CsGdFeO$_3$ (P2$_1$/m, no. 11) was studied in r2SCAN, where its site-averaged Gd spin moment (incl. induced contributions) equals 6.96 μ_B and its site-averaged Fe spin moment (incl. induced contributions) equals 3.9 μ_B.
Rb$_2$TlUCl$_8$ (P2/m, no. 10) was studied in r2SCAN+U, where its distance to the convex hull equals 102 meV atom⁻¹ and its crystallographic density D$_x$ equals 3.24 g/cc.
ZrIr (Cmcm, no. 63) was studied in r2SCAN, where its reflectance at 450 nm equals 51 %, its reflectance at 550 nm equals 56 %, its reflectance at 633 nm equals 54 % and its reflectance at 650 nm equals 55 %.
Within r2SCAN, Rh2Ga13 (P-1) is found to have an enthalpy of formation of -0.17 eV atom⁻¹.
Within r2SCAN, YZr2Pd9 (P4/mmm) is found to have a volume of 16.3 Å³/atom.
CaTi4Se8 (R-3m) was studied in r2SCAN, where its number of 3d electrons per titanium atom in filled states equals 2.7, its E$_F$-referenced center of mass of the occupied Ti 3d partial DOS equals -3.02 eV, its number of 4p electrons per selenium atom in filled states equals 4.7 and its E$_F$-referenced center of mass of the occupied Se 4p partial DOS equals -3.39 eV.
Within r2SCAN+U, La2MgMoO6 (P21/c) is found to have a calculated bandgap of 1.60 eV.
Pd$_5$AuH$_4$ (C2/m, no. 12) was studied in r2SCAN, where its density of states at the Fermi energy including spin-orbit interaction equals 0.24 per eV per atom.
C$_7$H$_3$Br$_2$NO$_5$ (P2$_1$/c, no. 14) was studied in r2SCAN+rVV10, where its NN H–O separation equals 0.99 Å, its NN C–H separation equals 1.08 Å, its NN C–O separation equals 1.23 Å, its NN O–N separation equals 1.23 Å, its nearest-neighbour spacing d(C–C) equals 1.37 Å and its NN C–Br separation equals 1.88 Å.
Within r2SCAN+U, AmVSiO5 (P-1) is found to have an effective mass of electrons at an angle of 18° to the crystallographic c axis of 5.5 mₑ and a m$_e$* (17° from [100]) of 18 mₑ.
Within r2SCAN, Mg5Zr3 (P4/mmm) is found to have a bulk elastic modulus of 56 GPa.
NaBaVF6 (P312) was studied in r2SCAN+U, where its enthalpy of formation equals -3.51 eV atom⁻¹.